DFT results

r2SCAN+D3(BJ)-ATM gives the point defect Cd_{Ga} (site 1 of 2) in ordered Sc₀.₂In₀.₄Ga₀.₄N (space group R3m) (1-in-6 replacement) (remark: doubtful: the moment doesn't fit the electron count, so bands are partly filled on this k-mesh) a net spin moment of the cell of 0.844 μB and a largest spin moment on one atom of 0.384 μB.
r2SCAN+D3(BJ) predicts that an atomically thin sheet of HfTaS₂Se₂ (space group P2/m) (1L nanosheet) (remark: doubtful) has a work function of 5.04 eV.
PBEsol+DMFT gives a neutral Pb-on-Br antisite (site 2 of 2) in Na2PbMnBr6 (space group R3) (30-atom cell) a largest lasting moment of a d shell in the paramagnet of 4.867 μB and a largest instantaneous moment of a d shell of 4.881 μB.
r2SCAN+D3(BJ) predicts that an atomically thin sheet of In₃Se₄ (space group R-3m) (1L nanosheet) has a cleavage energy of 0.30 J/m2.
vdW-DF-cx gives an atomically thin sheet of HgIrCl₆ (space group C2) (1L nanosheet) a work function of 6.70 eV.
SOGGA gives La3GaO (space group C2/m) (remark: doubtful: it includes the strain energy of another functional's geometry) an energy of formation of -1.30 eV/atom.
DFT (r2SCAN) gives ordered NpAs₀.₅P₀.₅ (space group P4/mmm) a net moment of 1.99 μB/atom.
DFT (r2SCAN) gives Ag₄Hg₂Sn₂SOTe₆ (space group Cm) a volume of 30.6 Å³/atom.
DFT (r2SCAN) predicts that a (11-20) film of MgScIr2Ga2 (about 9 Å thick, with In for the outermost Ga) has a work function of 4.25 eV.
DFT (r2SCAN) predicts that the point defect Au_{Ga} in zinc blende gallium mononitride (1-in-16 replacement) has a net spin moment of the cell of 2 μB and a largest spin moment on one atom of 0.461 μB.
DFT (r2SCAN) gives the (11-20) surface of CaTiSb2 (space group R3m) (8.1 Å film) a mean distance to the nearest neighbour of 2.793 Å, a distance between the film's outermost nuclei of 6.674 Å and a shortest distance between two atoms of 2.644 Å.
DFT (PBEsol) gives MgYPdAg (space group F-43m) a bulk modulus of 86 GPa.